Relaxed structures from a DFT study of these cases:
- tricarbonyl(trimethylenemethane)ruthenium adsorbed on a full inhibitor layer of (tert-butyl)(dimethylamino)dimethylsilane (bound by SiMe2(tBu)(NMe2) → SiC8H20N* + ½ H2; 1.9 per nm²) on bare Ru(0001)
- the reaction Ru(tmm)(CO)3 → C7H5O3Ru* + H* (by C-H scission; Ru(tmm)(CO)3 = tricarbonyl(trimethylenemethane)ruthenium) at a full inhibitor layer of (tert-butyl)(dimethylamino)dimethylsilane (bound by SiMe2(tBu)(NMe2) → SiC8H20N* + ½ H2; 1.9 per nm²) on bare Ru(0001)
- the reaction Ru(tmm)(CO)3 → Ru(tmm)(CO)2* + CO* (Ru(tmm)(CO)3 = tricarbonyl(trimethylenemethane)ruthenium) at a full inhibitor layer of (tert-butyl)(dimethylamino)dimethylsilane (bound by SiMe2(tBu)(NMe2) → SiC8H20N* + ½ H2; 1.9 per nm²) on bare Ru(0001)
- the reaction Ru(tmm)(CO)3 → Ru(tmm)(CO)3* (between the inhibitors; Ru(tmm)(CO)3 = tricarbonyl(trimethylenemethane)ruthenium) at a full inhibitor layer of (tert-butyl)(dimethylamino)dimethylsilane (bound by SiMe2(tBu)(NMe2) → SiC8H20N* + ½ H2; 1.9 per nm²) on bare Ru(0001)
- tricarbonyl(trimethylenemethane)ruthenium adsorbed on a full inhibitor layer of (tert-butyl)(dimethylamino)dimethylsilane (bound by SiMe2(tBu)(NMe2) → SiC8H20N* + ½ H2; 1.9 per nm²), less one molecule per cell, on bare Ru(0001)
- the reaction Ru(tmm)(CO)3 → Ru(tmm)(CO)2* + CO* (Ru(tmm)(CO)3 = tricarbonyl(trimethylenemethane)ruthenium) at a full inhibitor layer of (tert-butyl)(dimethylamino)dimethylsilane (bound by SiMe2(tBu)(NMe2) → SiC8H20N* + ½ H2; 1.9 per nm²), less one molecule per cell, on bare Ru(0001)

They can include metastable forms and reference structures, such as a clean host or a free molecule. Learned potentials proposed many of the starting structures, and made any amorphous part.

A slab (C16H40N2Ru100Si2), relaxed in r2SCAN+rVV10 with the first 50 atoms held:
160
Lattice="13.485 0 0 -6.7425 11.6784 0 0 0 27.5" pbc="T T F"
Ru 0 1.557 6
Ru 2.697 1.557 6
Ru 5.394 1.557 6
Ru 8.091 1.557 6
Ru 10.788 1.557 6
Ru -1.349 3.893 6
Ru 1.348 3.893 6
Ru 4.045 3.893 6
Ru 6.742 3.893 6
Ru 9.439 3.893 6
Ru -2.697 6.229 6
Ru 0 6.229 6
Ru 2.697 6.229 6
Ru 5.394 6.229 6
Ru 8.091 6.229 6
Ru -4.046 8.564 6
Ru -1.349 8.564 6
Ru 1.348 8.564 6
Ru 4.045 8.564 6
Ru 6.742 8.564 6
Ru -5.394 10.9 6
Ru -2.697 10.9 6
Ru 0 10.9 6
Ru 2.697 10.9 6
Ru 5.394 10.9 6
Ru 1.348 0.779 8.126
Ru 4.045 0.779 8.126
Ru 6.742 0.779 8.126
Ru 9.439 0.779 8.126
Ru 12.136 0.779 8.126
Ru 0 3.114 8.126
Ru 2.697 3.114 8.126
Ru 5.394 3.114 8.126
Ru 8.091 3.114 8.126
Ru 10.788 3.114 8.126
Ru -1.349 5.45 8.126
Ru 1.348 5.45 8.126
Ru 4.045 5.45 8.126
Ru 6.742 5.45 8.126
Ru 9.439 5.45 8.126
Ru -2.697 7.786 8.126
Ru 0 7.786 8.126
Ru 2.697 7.786 8.126
Ru 5.394 7.786 8.126
Ru 8.091 7.786 8.126
Ru -4.046 10.121 8.126
Ru -1.349 10.121 8.126
Ru 1.348 10.121 8.126
Ru 4.045 10.121 8.126
Ru 6.742 10.121 8.126
Ru 2.697 1.564 10.24
Ru 5.395 1.568 10.246
Ru 8.092 1.56 10.249
Ru 6.74 3.893 10.247
Ru -2.7 6.228 10.25
Ru -0.001 6.226 10.25
Ru -1.349 8.557 10.221
Ru 4.045 8.565 10.247
Ru 0.007 10.886 10.249
Ru 5.385 10.891 10.245
Ru 0.007 1.57 10.251
Ru 10.776 1.561 10.254
Ru -1.341 3.891 10.26
Ru 1.347 3.887 10.266
Ru 4.044 3.895 10.259
Ru 9.436 3.896 10.261
Ru 2.695 6.228 10.258
Ru 5.394 6.23 10.251
Ru 8.091 6.23 10.252
Ru -4.05 8.565 10.251
Ru 1.341 8.573 10.264
Ru 6.741 8.559 10.261
Ru -5.385 10.911 10.257
Ru -2.695 10.887 10.251
Ru 2.689 10.895 10.255
Ru 12.132 0.749 12.291
Ru 1.3 0.763 12.336
Ru 4.034 0.766 12.294
Ru 6.717 0.793 12.298
Ru 9.442 0.801 12.295
Ru 2.721 3.123 12.299
Ru 5.383 3.149 12.303
Ru 8.093 3.128 12.304
Ru 10.749 3.13 12.298
Ru 6.742 5.441 12.306
Ru -1.364 5.485 12.287
Ru 1.359 5.469 12.297
Ru 4.045 5.45 12.308
Ru 9.44 5.459 12.304
Ru -2.711 7.788 12.296
Ru -0.017 7.766 12.292
Ru 2.709 7.765 12.296
Ru 5.388 7.778 12.307
Ru 8.098 7.781 12.306
Ru -4.044 10.083 12.301
Ru 4.051 10.09 12.285
Ru 6.76 10.109 12.316
Ru -1.353 10.161 12.331
Ru -0.002 3.151 12.407
Ru 1.386 10.108 12.409
C 0.074 0.279 14.048
C -1.148 11.439 14.049
H 12.42 0.491 14.154
H 6.338 0.638 14.176
H 4.67 0.193 14.483
H 6.892 10.931 14.474
N -0.113 3.124 14.75
H -1.934 4.196 14.732
H -0.541 7.831 14.686
N 1.412 10.21 14.742
H 3.178 11.362 14.702
H 8.433 0.646 14.8
H 2.925 2.448 14.78
H 11.356 2.434 14.756
H 0.134 5.21 14.919
H 3.167 9.056 14.944
H 1.646 4.298 15.004
H 1.677 8.11 14.959
C -1.531 3.265 15.147
C 2.176 11.409 15.15
Si 0.629 1.556 15.305
C 0.601 4.298 15.31
C 2.132 9.04 15.301
Si -0.329 10.271 15.272
H -2.017 8.47 15.373
H 2.952 0.865 15.53
C -0.927 8.509 15.457
C 2.455 1.837 15.559
H -1.642 3.302 16.237
H 5.211 11.236 16.242
H 2.296 11.456 16.239
H 5.606 1.385 16.268
H 0.536 4.316 16.406
H -0.64 8.104 16.433
H 2.14 9.066 16.398
H 2.664 2.296 16.531
H -5.779 10.686 16.637
H -2.749 10.984 16.602
H 11.29 1.135 16.682
H 7.294 1.261 16.759
C 12.033 0.383 16.954
C -0.025 0.945 17.013
C 6.283 0.921 16.991
C -0.583 11.069 17.007
C -2.035 10.718 17.387
C -5.833 11.462 17.407
H 1.924 0.127 17.612
H -2.161 9.655 17.598
H 5.012 11.667 17.939
H 6.024 1.318 17.979
H -0.65 2.822 17.97
H 1.375 10.798 17.967
C 0.059 2.005 18.118
H 0.297 9.409 18.141
C 0.333 10.5 18.097
H 1.059 2.438 18.198
H -6.21 10.986 18.319
H -2.321 11.273 18.288
H -0.175 1.547 19.086
H 0.013 10.873 19.078

A slab (C16H40N2Ru100Si2), relaxed in r2SCAN+rVV10 with the first 50 atoms held:
160
Lattice="13.485 0 0 -6.7425 11.6784 0 0 0 27.5" pbc="T T F"
Ru 0 1.557 6
Ru 2.697 1.557 6
Ru 5.394 1.557 6
Ru 8.091 1.557 6
Ru 10.788 1.557 6
Ru -1.349 3.893 6
Ru 1.348 3.893 6
Ru 4.045 3.893 6
Ru 6.742 3.893 6
Ru 9.439 3.893 6
Ru -2.697 6.229 6
Ru 0 6.229 6
Ru 2.697 6.229 6
Ru 5.394 6.229 6
Ru 8.091 6.229 6
Ru -4.046 8.564 6
Ru -1.349 8.564 6
Ru 1.348 8.564 6
Ru 4.045 8.564 6
Ru 6.742 8.564 6
Ru -5.394 10.9 6
Ru -2.697 10.9 6
Ru 0 10.9 6
Ru 2.697 10.9 6
Ru 5.394 10.9 6
Ru 1.348 0.779 8.126
Ru 4.045 0.779 8.126
Ru 6.742 0.779 8.126
Ru 9.439 0.779 8.126
Ru 12.136 0.779 8.126
Ru 0 3.114 8.126
Ru 2.697 3.114 8.126
Ru 5.394 3.114 8.126
Ru 8.091 3.114 8.126
Ru 10.788 3.114 8.126
Ru -1.349 5.45 8.126
Ru 1.348 5.45 8.126
Ru 4.045 5.45 8.126
Ru 6.742 5.45 8.126
Ru 9.439 5.45 8.126
Ru -2.697 7.786 8.126
Ru 0 7.786 8.126
Ru 2.697 7.786 8.126
Ru 5.394 7.786 8.126
Ru 8.091 7.786 8.126
Ru -4.046 10.121 8.126
Ru -1.349 10.121 8.126
Ru 1.348 10.121 8.126
Ru 4.045 10.121 8.126
Ru 6.742 10.121 8.126
Ru 2.696 1.564 10.24
Ru 5.396 1.568 10.246
Ru 8.092 1.559 10.248
Ru 6.74 3.893 10.248
Ru -0.001 6.227 10.249
Ru -1.348 8.558 10.223
Ru 4.045 8.566 10.247
Ru 0.007 10.886 10.25
Ru 5.385 10.892 10.244
Ru 0.007 1.57 10.252
Ru 10.776 1.56 10.256
Ru -1.341 3.89 10.259
Ru 1.347 3.887 10.267
Ru 4.043 3.894 10.258
Ru 9.436 3.896 10.261
Ru -2.701 6.227 10.25
Ru 2.695 6.228 10.259
Ru 5.393 6.231 10.251
Ru 8.091 6.23 10.252
Ru -4.05 8.565 10.251
Ru 1.341 8.572 10.262
Ru 6.741 8.559 10.261
Ru -5.385 10.911 10.257
Ru -2.696 10.887 10.251
Ru 2.689 10.895 10.256
Ru 12.133 0.75 12.291
Ru 1.3 0.763 12.338
Ru 4.034 0.767 12.296
Ru 6.717 0.792 12.3
Ru 9.44 0.801 12.295
Ru 2.719 3.122 12.3
Ru 8.092 3.127 12.303
Ru 10.749 3.127 12.298
Ru 5.384 3.151 12.302
Ru 4.045 5.449 12.308
Ru 6.742 5.441 12.306
Ru -1.363 5.486 12.287
Ru 1.359 5.469 12.297
Ru 9.437 5.459 12.304
Ru -2.709 7.787 12.297
Ru -0.018 7.764 12.291
Ru 2.709 7.765 12.295
Ru 5.388 7.779 12.308
Ru 8.098 7.782 12.307
Ru -4.046 10.082 12.302
Ru 4.05 10.091 12.285
Ru 6.76 10.107 12.315
Ru -1.353 10.163 12.332
Ru -0.003 3.151 12.406
Ru 1.382 10.102 12.409
C 0.081 0.288 14.055
C -1.148 11.45 14.05
H 12.426 0.491 14.156
H 6.349 0.642 14.178
H 4.671 0.215 14.479
H 6.906 10.942 14.481
H 11.342 2.436 14.732
N -0.129 3.134 14.748
H -1.952 4.201 14.72
H -0.642 7.844 14.697
N 1.393 10.175 14.743
H 3.199 11.262 14.73
H 8.489 0.599 14.793
H 2.916 2.467 14.787
H 0.099 5.222 14.923
H 3.104 8.951 14.921
H 1.619 4.324 15.004
H 1.576 8.067 14.971
C -1.551 3.267 15.132
C 2.192 11.347 15.159
Si 0.621 1.572 15.309
C 0.573 4.314 15.31
C 2.075 8.98 15.297
Si -0.346 10.276 15.279
H -2.089 8.538 15.388
C -0.999 8.536 15.47
H 2.947 0.903 15.576
C 2.442 1.871 15.574
H -1.673 3.298 16.222
H 5.214 11.238 16.232
H 2.292 11.399 16.25
H 5.659 1.412 16.306
H 0.51 4.327 16.407
H -0.726 8.121 16.447
H 2.104 9.013 16.394
H 2.635 2.355 16.536
H -5.762 10.717 16.649
H -2.737 11.06 16.619
H 11.275 1.131 16.667
H 7.356 1.24 16.752
C 12.024 0.387 16.944
C 6.343 0.926 17.007
C -0.041 0.962 17.015
C -0.569 11.079 17.017
C -2.03 10.774 17.402
C -5.841 11.489 17.421
H 1.907 0.168 17.647
H -2.187 9.715 17.617
H 4.998 11.668 17.927
H 6.119 1.324 18.004
H -0.694 2.834 17.966
H 1.382 10.74 17.97
C 0.021 2.025 18.12
H 0.26 9.387 18.141
C 0.331 10.477 18.102
H 1.016 2.468 18.21
H -6.229 11.005 18.325
H -2.295 11.339 18.303
H -0.217 1.565 19.086
H 0.026 10.856 19.085

A slab (C23H46N2O3Ru101Si2), relaxed in r2SCAN+rVV10 with the first 50 atoms held:
177
Lattice="13.485 0 0 -6.7425 11.6784 0 0 0 25" pbc="T T F"
Ru 0 1.557 6
Ru 2.697 1.557 6
Ru 5.394 1.557 6
Ru 8.091 1.557 6
Ru 10.788 1.557 6
Ru -1.349 3.893 6
Ru 1.348 3.893 6
Ru 4.045 3.893 6
Ru 6.742 3.893 6
Ru 9.439 3.893 6
Ru -2.697 6.229 6
Ru 0 6.229 6
Ru 2.697 6.229 6
Ru 5.394 6.229 6
Ru 8.091 6.229 6
Ru -4.046 8.564 6
Ru -1.349 8.564 6
Ru 1.348 8.564 6
Ru 4.045 8.564 6
Ru 6.742 8.564 6
Ru -5.394 10.9 6
Ru -2.697 10.9 6
Ru 0 10.9 6
Ru 2.697 10.9 6
Ru 5.394 10.9 6
Ru 1.348 0.779 8.126
Ru 4.045 0.779 8.126
Ru 6.742 0.779 8.126
Ru 9.439 0.779 8.126
Ru 12.136 0.779 8.126
Ru 0 3.114 8.126
Ru 2.697 3.114 8.126
Ru 5.394 3.114 8.126
Ru 8.091 3.114 8.126
Ru 10.788 3.114 8.126
Ru -1.349 5.45 8.126
Ru 1.348 5.45 8.126
Ru 4.045 5.45 8.126
Ru 6.742 5.45 8.126
Ru 9.439 5.45 8.126
Ru -2.697 7.786 8.126
Ru 0 7.786 8.126
Ru 2.697 7.786 8.126
Ru 5.394 7.786 8.126
Ru 8.091 7.786 8.126
Ru -4.046 10.121 8.126
Ru -1.349 10.121 8.126
Ru 1.348 10.121 8.126
Ru 4.045 10.121 8.126
Ru 6.742 10.121 8.126
Ru 0.007 1.567 10.241
Ru 2.7 1.57 10.231
Ru 6.749 3.887 10.235
Ru 9.445 3.883 10.236
Ru -2.681 6.237 10.222
Ru 5.392 6.24 10.236
Ru 8.064 6.247 10.211
Ru -1.349 8.56 10.221
Ru 4.044 8.574 10.24
Ru -5.39 10.904 10.249
Ru 5.394 1.568 10.254
Ru 8.093 1.569 10.258
Ru 10.784 1.558 10.253
Ru -1.329 3.897 10.269
Ru 1.347 3.889 10.265
Ru 4.042 3.892 10.256
Ru 0.003 6.218 10.271
Ru 2.69 6.226 10.258
Ru -4.065 8.551 10.271
Ru 1.335 8.565 10.262
Ru 6.746 8.559 10.274
Ru -2.688 10.888 10.252
Ru 0.012 10.883 10.251
Ru 2.688 10.892 10.255
Ru 5.389 10.887 10.255
Ru 1.339 0.749 12.303
Ru 6.725 0.75 12.278
Ru 4.038 0.753 12.278
Ru 9.459 0.792 12.287
Ru 12.096 0.765 12.256
Ru 2.703 3.118 12.292
Ru 5.358 3.106 12.335
Ru 10.78 3.075 12.282
Ru -1.344 5.486 12.329
Ru 1.378 5.458 12.303
Ru 4.019 5.469 12.287
Ru 6.719 5.454 12.33
Ru 9.462 5.458 12.281
Ru -2.708 7.81 12.282
Ru -0.01 7.786 12.29
Ru 2.714 7.753 12.29
Ru -4.028 10.102 12.295
Ru 4.037 10.133 12.282
Ru -1.346 10.162 12.332
Ru 0.031 3.077 12.404
Ru 8.146 3.106 12.414
Ru 5.338 7.769 12.369
Ru 1.394 10.096 12.402
Ru 6.759 10.171 12.393
Ru 8.095 7.747 12.467
C 6.864 3.908 13.826
C 6.71 8.555 13.755
C -1.1 11.411 14.081
H 6.383 0.606 14.188
C 10.121 5.537 14.157
C -5.789 11.66 14.246
O 5.941 3.283 14.417
H 6.741 11.121 14.43
H 4.722 0.16 14.523
H 11.369 3.354 14.519
Ru 8.187 5.412 14.542
O -2.24 5.682 14.602
H -0.511 7.788 14.614
H -4.991 11.008 14.643
N -0.053 2.862 14.712
N 1.473 10.145 14.716
H 3.279 11.232 14.743
H 8.567 0.572 14.788
H 11.706 1.63 14.782
H 3.05 2.74 14.805
H 1.691 8.033 14.896
O 6.558 8.719 14.941
H 3.206 8.946 14.888
H 1.422 4.358 15.008
H -0.244 4.952 14.983
C -1.472 2.644 15.055
C 2.171 8.947 15.248
C 2.265 11.316 15.154
C 0.4 4.144 15.32
H -1.985 8.45 15.285
Si -0.262 10.219 15.27
Si 0.946 1.473 15.37
C -0.897 8.465 15.389
C 2.671 2.142 15.644
H 3.366 1.308 15.763
H 6.133 6.765 15.937
C 6.547 5.771 16.038
H 11.829 2.799 16.124
H 5.86 4.934 16.069
H 8.321 7.693 16.15
H 2.343 11.357 16.246
C 8.735 6.698 16.259
H 2.187 8.952 16.345
H 5.778 10.909 16.319
H 5.816 1.324 16.376
H 0.358 4.097 16.415
C 8.431 4.321 16.443
H -0.641 8.014 16.354
H 2.74 2.759 16.544
H 7.786 3.452 16.504
H -3.701 6.62 16.524
C 7.852 5.621 16.585
H 9.471 4.177 16.716
H -2.621 11.014 16.678
H 11.595 0.674 16.771
H 7.496 1.108 16.856
H -5.216 10.738 16.912
C 12.46 0.062 17.026
C -0.451 10.958 17.035
C 6.472 0.803 17.078
C 0.284 0.866 17.088
C -1.908 10.646 17.422
H -2.086 9.576 17.549
C -5.372 11.577 17.596
H 2.325 0.402 17.755
H -0.68 2.663 17.919
H 1.511 10.572 17.952
H 5.521 11.305 18.013
H 6.237 1.173 18.083
C 0.143 1.978 18.135
H 0.381 9.219 18.089
C 0.459 10.31 18.086
H 1.056 2.569 18.238
H -2.147 11.137 18.372
H -5.687 11.156 18.557
H -0.064 1.53 19.115
H 0.168 10.657 19.085
